DFT results

Formula & Symmetry & Case & Functional & Remark & E$_{vac}$ − E$_F$ [eV] \\
\hline
Co3 Pd1(111) surface & No. 221 & 8.3 Å thick film & v2-sregTM & - & 5.0 \\
HfTiNi2 & P21/m & (010) surface, 4.0 Å film & HSE06 & - & 4.2 \\
inverse Heusler Mn$_2$CoSb(110) surface & - & 6.3 Å thick film & SCAN+rVV10 & doubtful & 4.5 \\
Al4 Ni1 Si2 Y2(101) surface & No. 139 & 8.0 Å thick film & LDA & - & 4.1 \\
Nb1 Si1 Y1(100) surface & No. 129 & 9.9 Å thick film & r2SCAN+D3(BJ) & - & 3.7 \\
ScPtAl & Pnma & (001) surface, 7.5 Å film & PBEsol & - & 3.7 \\
Se1 Sn2 Te2 & - & 2D sheet & PBEsol & - & 4.8 \\
Cu1 Ta1 & - & thin film exposing the (101) face, ~10 Å slab cut parallel to the {221} planes of the cubic parent structure & PBEsol & - & 4.6 \\